At the r2SCAN meta-GGA level, MgZnSe2 (space group Pmn21) shows an atomic volume of 24.5 Å^3/atom.